{"formula": "monoclinic Bi4CaY3", "sg": "No. 13", "xc": "r²SCAN", "atomic volume [Å³/atom]": 32.2}